First-principles data

crystal & symmetry & system & functional & remark & result & expt. \\
\hline
ScRuPdGa & F$\bar{4}$3m, no. 216 & (110) slab, outermost layer ScRuPdGa, subsurface ScRuPdGa & r²SCAN & - & tensile surface stress averaged over directions 2.7 N/m & - \\
spinel tin nitride & Fd$\bar{3}$m, no. 227 & native Sn interstitial ($\mathrm{Sn_{i}}$) & r2SCAN with HSE06 band edges & further charges may be stable & transition level below conduction band (+1/0) 0.01 eV & - \\
hexagonal zinc selenide & - & substitutional Li on the Zn site ($\mathrm{Li_{Zn}}$) & HSE & - & transition level above valence band (0/-1) 0.11 eV; transition level below conduction band (0/-1) 2.35 eV & ZnSe (F-43m): defect level above the valence band = 114 meV (for Li, acceptor, cation site) \\
CaAl$_{2}$O(BO$_{3}$)$_{2}$ & R$\bar{3}$c, no. 167 & Al on the Ca site ($\mathrm{Al_{Ca}}$) & r2SCAN with HSE06 band edges & - & transition level above valence band (+1/0) 5.15 eV; transition level below conduction band (+1/0) 1.44 eV; transition level above valence band (0/-1) 5.77 eV; transition level below conduction band (0/-1) 0.82 eV & - \\
Cs2MoS4 & Pnma & (100) surface, ending in CsS over CsS2 & r2SCAN+rVV10 & - & tensile surface stress averaged over directions 0.2 N/m & - \\
CeNiSi$_{2}$ & Cmcm, no. 63 & - & r²SCAN & - & magnetic moment 0.00 μB/atom & - \\
Mg$_{3}$BiN & Pm$\bar{3}$m, no. 221 & native N interstitial ($\mathrm{N_{i}}$) & r2SCAN with HSE06 band edges & - & unpaired electrons (charge 0) 1; unpaired electrons (charge -1) 0.00 & - \\
Sr$_{2}$P$_{4}$O$_{12}$·6H$_{2}$O & P$\bar{1}$, no. 2 & (100) slab, outermost layer OH$_{2}$ (out of PO$_{3}$H$_{2}$), subsurface Sr, O, 2 O, PO$_{2}$ (out of PO$_{3}$H$_{2}$) and H & r²SCAN & - & filled surface states above valence top 0.14 eV; tensile surface stress averaged over directions 0.0 N/m & - \\